First-principles data

Compound, Symmetry, Case, Theory, Theoretical band gap [eV], expt.
Mg3Y3Hg3Tl2In, "Imm2, No. 44", -, HSEsol, 0.0, -
LaV6Sn6, P6/mmm, "(10-11) surface, 12.7 Å film", hybrid DFT (HSE06), 0.0, -
RhAl2, "Fm-3m, No. 225", -, DFT (r2SCAN), 0.0, -
Zr3AlC, "Cmcm, No. 63", -, HSE12s, 0.0, -
scandium(III) sulfide (Sc2S3), "R-3c, No. 167", -, r2SCAN+rVV10, 1.9, Sc2S3 (Fddd): band gap 2.78 eV
Zn6S5Se(100) surface, "C2, No. 5", thickness t = 11.5 Å, HSE12, 3.6, -
ordered Mg0.2Cd0.6Zn0.2Te(11-20) surface, "R3m, No. 160", thickness t = 9.0 Å, DFT-PBEsol, 1.7, -
ordered Ga2Te2.5Se0.5, "P1, No. 1", -, hybrid DFT (HSE06), 1.6, -